DFT results

## perovskite SrTiO3/CaTiO3 (111) superlattice, 2/2 cation-plane sequence, zero-stress P-1 monodomain, pseudocubic convention a ≤ b ≤ c, fixed-strain response at 0 K
LDA results
remark: the same calculation in r2SCAN+rVV10 missed its lab check; functionals disagree over twofold along one direction; functionals disagree on whether it's polar; omits the quantum motion that keeps real SrTiO3 non-polar
lowest principal static k-value: 244
intermediate principal value of the static permittivity tensor: 271
largest principal component of the total (electronic + ionic) static dielectric tensor: 338

## gas-phase reaction Cd(OMe)2 → CdH(OMe) + HCHO
transition-state theory on ωB97M(2)//PBE0-D3(BJ) results
remark: not checked against measurements
log10 of the HPL rate constant k∞ in s⁻¹ at 200 °C: -3.9
log10 of the HPL rate constant k∞ in s⁻¹ at 300 °C: -0.9
log10 of the HPL rate constant k∞ in s⁻¹ at 400 °C: 1.2

## interstitial O solute at the 48.9° asymmetric Σ51 GB, (1 -4 0)/(-10 -2 7), in bcc Mo, site ranked 63 of 121 by stability with a machine-learned interatomic potential (1 = most stable), 0.81 solute atoms/nm²
LAK + Landauer transport results
remark: the same calculation in r2SCAN missed its lab check on pure metals' clean boundaries
segregation-induced change in GB specific resistance: 0.032 fΩ m²
AR: 1.10 fΩ m²
average electron reflection coefficient, incident from the (1 -4 0) grain: 57.2 %
average electron reflection coefficient, incident from the (-10 -2 7) grain: 55.2 %
conductance per area from the Landauer formula: 0.5117 ×10¹⁵ S/m²

## gaseous RhCl2(OH), name: dichloro(hydroxo)rhodium
binary-encounter-Bethe (BEB) theory on Hartree-Fock orbitals with an ωB97M-V threshold results
remark: not checked against measurements; Hartree-Fock's electronic state may differ from DFT's; a ground state's spin is unsure
kiz (Maxwellian, Te = 2 eV): 2e-16 m³/s
kiz (Maxwellian, Te = 3 eV): 1.9e-15 m³/s
kiz (Maxwellian, Te = 5 eV): 1.4e-14 m³/s
kiz (Maxwellian, Te = 10 eV): 7.7e-14 m³/s

## Ru(10-10) + 8.7 O/nm² (adsorbed on the bare surface), reaction H2O(g) → O(surface) + H2(g), surface area of 0.92 nm² per cell
rev-vdW-DF2//r²SCAN+rVV10 results
remark: r2SCAN+rVV10 missed its lab check; r2SCAN+rVV10's magnetism here may be an artefact
average reaction energy from zero to this coverage: -0.33 eV

## Si(111), with one H on each top Si atom, etch step (*Si)GeH3 + HCl(g) → *SiH + GeH3Cl(g) (HCl breaking the last Ge-Si back bond), 1.15 nm² cell
transition-state theory on ωB97M-V//r²SCAN+rVV10 with a CCSD(T) cluster correction results
remark: r2SCAN+rVV10 missed its lab check on barriers
log10 of the rate of passing over the activation barrier in s⁻¹ per available site, gas reactant at 1 Torr, 25 °C: -26.4
log10 of the rate of passing over the activation barrier in s⁻¹ per available site, gas reactant at 1 Torr, 250 °C: -14.0
log10 of the rate of passing over the activation barrier in s⁻¹ per available site, gas reactant at 1 Torr, 600 °C: -7.3
log10 of the kinetic constant in s⁻¹ for the adsorbed molecule passing over the barrier at 25 °C: -19.7

## the reaction Ti(N(CH3)2)(NH)* + H* → Ti(NH)* + HN(CH3)2* on N/Ti-terminated TiN(100)
r²SCAN+rVV10//rev-vdW-DF2 results
remark: the same calculation in rev-vdW-DF2 missed its lab check; the saddle is only one stage's, and another may be higher; DFT didn't follow the whole path
activation energy relative to the separately adsorbed reactants: 1.73 eV

## WF3* → WF2* + F* on W(110)
rev-vdW-DF2 results
d(W–F) at the transition state for the bond being cleaved: 2.92 Å
rigid-slab imaginary frequency at the first-order saddle point, given as a positive number: 125 cm-1
Q_ads^TS (Bader, net): -0.95 e
ΔZPE‡ (forward): -0.02 eV

## MgO, vacancy-assisted diffusion of substitutional C on O sites, path: the lowest for long-range travel, charge 0
HSE06 results
remark: a change of spin could lower the barrier; not checked against measurements
migration energy ΔEm: 3.95 eV
volume of migration, defined as +∂Em/∂p: 8.9 Å3

## wurtzite AlN with B on 4.17% of the cation sites and La on 4.17% of the cation sites, stress-free, one quasi-random Al44B2La2N48 cell
LDA results
remark: the same calculation in r2SCAN+rVV10 missed its lab check
in-plane optical dielectric constant (perpendicular to c): 4.80
electronic dielectric constant along [0001]: 4.96

## LuNiB4 (space group Pbam), r2SCAN structure, axes c < a < b
LAK results
Sharvin conductance per unit area through the (001) plane: 0.587 ×10¹⁵ S/m²
Sharvin conductance per unit area through the (100) plane: 0.416 ×10¹⁵ S/m²
Sharvin conductance per unit area through the (010) plane: 0.300 ×10¹⁵ S/m²
Sharvin conductance per unit area through the (110) plane: 0.387 ×10¹⁵ S/m²
Sharvin conductance per unit area through the (101) plane: 0.551 ×10¹⁵ S/m²
Sharvin conductance per unit area through the (011) plane: 0.573 ×10¹⁵ S/m²

## amorphous SiO2 with 4.1 Si-CH3 per nm², surface Si atom (bonded to 2 O and C, and to Cl of the adsorbate; 1.9 Å below the adsorbate-free surface's top heavy atom) beside reacted atomic Cl (bonded to the surface, from which CH3 came loose), coverage 0.69 per nm²
r²SCAN ΔSCF on r²SCAN+rVV10 geometries results
remark: its lab check passed, but had no case like this; one small patch, and a learned potential made the glass; other products may be lower
Si 2p3/2 binding energy (referenced to the vacuum level of the adsorbate-free surface, calibrated to one measured line): 107.56 eV
Si 2p3/2 relative binding energy (substrate line set to zero): -0.53 eV
initial-state component of the Si 2p3/2 binding energy shift with respect to the substrate line: -0.31 eV
final-state contribution to the Si 2p3/2 core-level shift relative to the substrate peak: -0.22 eV

## AlSb, Mg at the Al position, N_defect = 1e20 cm^-3, charge state -1, free-carrier scattering omitted
PBEsol (partly with r²SCAN force constants) + T-matrix and Boltzmann transport results
remark: the same calculation in r2SCAN missed its lab check on dopants that give free carriers; the defect's scattering is probably a little low
lattice thermal conductivity reduction at 300 K: 35 %
additional thermal resistivity at 300 K: 13 m K/kW

## an isolated pair of neutral K and Ni atoms, lowest electronic state found
scalar-relativistic r²SCAN results
E(next) − E(lowest) for the electron configurations found at R = 0.25 Å: 0.40 eV
E(next) − E(lowest) for the electron configurations found at R = 0.35 Å: 0.61 eV
E(next) − E(lowest) for the electron configurations found at R = 0.4 Å: 0.08 eV
E(next) − E(lowest) for the electron configurations found at R = 0.6 Å: 0.33 eV
E(next) − E(lowest) for the electron configurations found at R = 1.8 Å: 0.91 eV
E(next) − E(lowest) for the electron configurations found at R = 2 Å: 0.07 eV

## CH3CH2CH2C_ads on rhodium (211)
rev-vdW-DF2 results
remark: this method missed its lab check
formation energy w.r.t. CH4(g) + H2(g): 2.00 eV

## clean Cu2O(111), ordered monolayer of the thiol C11H25NS (R-SH → RS* + H*, R = 11-aminoundecyl, H* on a surface anion), Γ = 3.23 molecules nm⁻², 1/cell
r²SCAN+rVV10 on rev-vdW-DF2 geometries results
remark: this kind of calculation missed its lab check; such changes were mostly too negative; a non-stoichiometric surface may be more stable; includes a rearrangement of the surface
work function shift relative to the uncoated surface, from the vacuum potential step in the absence of band bending: -1.11 eV